DFT results

- a-SiO2, one H2O molecule: r2SCAN on r2SCAN+rVV10 geometries (remark: not checked against measurements; a learned potential made the glass) insertion energy at the most favorable site (from the gas phase, negative when bound, median across 5 cells) -0.32 eV
- amorphous Si40C44H60 (SiC:H, [H] = 42 at.%), one Cl2 molecule: rev-vdW-DF2 on r2SCAN+rVV10 geometries (remark: not checked against measurements; the glass is a bond-switching model; for the intact gas, which may also react with the glass) insertion energy at the most favorable site (from the gas phase, negative when bound, median across 3 cells) -0.25 eV